{"formula": "monoclinic As2Se3", "case": "W replacing As (W_As), site 4e (3 × Se, mean bond length 2.43 Å)", "xc": "r²SCAN+rVV10", "remark": "this charge state isn't settled", "r_min(W–Se), charge state q = -1 [Å]": 2.40, "off-centre displacement of the W atom at charge -1 [Å]": 0.91}